DFT results

formula	symmetry	functional	formation energy [eV/atom]
Tl₂NaKO₂	Cm	r2SCAN	-1.07
Ir₂NbMg₂	Cmmm	r2SCAN	-0.44
CoAgF₄	C2/m	r2SCAN+U	-1.83
PtLaF₇	P2₁/c	r2SCAN	-2.86